Calculated properties

| compound | symmetry | theory | logarithmic derivative of the magnetic moment with respect to volume | inverse volume compressibility [GPa] |
|---|---|---|---|---|
| CeRh2B2C | I4/mmm, No. 139 | r²SCAN | 3.36 | 205 |
| Y3ScZn | Cmcm, No. 63 | r²SCAN | 1.03 | 49.5 |
| Fe5Co6Al | Immm, No. 71 | r²SCAN | 0.32 | 202 |
| Ni8Cu | I4/mmm, No. 139 | r²SCAN | 0.55 | 215 |
| GdNiSb2 | P4/nmm | r²SCAN | 0.04 | 76.6 |
| Y4AgZn | P4/mmm, No. 123 | r²SCAN | -0.57 | 54.3 |
| gadolinium nickelate (GdNiO3) | R-3c, No. 167 | r2SCAN+U | 0.25 | 187 |
| Sc3Ga | P63/mmc | r²SCAN | 0.32 | 70.3 |
| Ni5Si | C2/m, No. 12 | r²SCAN | 2.29 | 229 |
| ScTi3S6 | P-1, No. 2 | r²SCAN | 2.74 | 64.9 |
| ScCo4Zn | F-43m, No. 216 | r²SCAN | 0.83 | 153 |
| MnFeNi4 | C2/m, No. 12 | r²SCAN | 0.64 | 178 |